{"compound": "ordered Sc₂LiAl₁.₅Ga₀.₅", "space_group": "Amm2, No. 38", "method": "GAM", "remark": "doubtful: it relaxed to a cell whose proportions differ from the given one's by over 8%", "theoretical energy gap [eV]": 0.00}
{"compound": "Sc₂CrC₂(001)", "space_group": "C2/m, No. 12", "system": "16.5 Å film", "method": "HSE03", "theoretical energy gap [eV]": 0.00}
{"compound": "GeSi₂(001)", "space_group": "Pmna, No. 53", "system": "8.3 Å film, hydrogen-capped", "method": "sX-LDA", "theoretical energy gap [eV]": 1.53}
{"compound": "Y₃CBi(101̄0)", "space_group": "P6₃/mmc, No. 194", "system": "17.5 Å film", "method": "HSE06", "theoretical energy gap [eV]": 0.00}
{"compound": "Zr2TiS3Se3", "space_group": "R3", "method": "r2SCAN+D3(BJ)", "theoretical energy gap [eV]": 0.53}
{"compound": "LiZnCl₃", "space_group": "Cmc2₁, No. 36", "method": "LDA", "theoretical energy gap [eV]": 4.05}
{"compound": "La₃Sb(111)", "space_group": "Pm3̄m, No. 221", "system": "8.5 Å film", "method": "HISS", "theoretical energy gap [eV]": 0.00}
{"compound": "Sr₂CdSb₂(110)", "space_group": "Cmc2₁, No. 36", "system": "9.1 Å film", "method": "HSE06", "theoretical energy gap [eV]": 1.25}